DFT results

Compound & System & Method & Remark & Core-level Hf 4f7/2 binding energy (from the vacuum level of the adsorbate-free surface, calibrated to one measured line) [eV] \\
\hline
fluorinated monoclinic HfO2(-111), with 18.3 F per nm² & surface Hf atom (bonded to 3 O and 5 F, and to N of the adsorbate; 1.6 Å below the adsorbate-free surface's top heavy atom) beside intact adsorbed Hf(NMe2)4, coverage 0.76 per nm² & r²SCAN ΔSCF on r²SCAN+rVV10 geometries & its lab check passed, but had no case like this; the surface is metastable, as it has a lower form; its calibration, in a metal, may not carry over; a bond of the surface opens; less sure for a transition metal in a compound & 25.10 \\